Computed values

## TiZr3Se4Te4 [#156]
rVV10 results
computed energy gap: 0.00 eV